Calculated properties

According to r2SCAN, Pt2 Si1 in I4/mmm (in shear on (011) along [100], other stresses relaxed) has a strain normal to the shear plane at 8.3% shear strain of 0.1 %.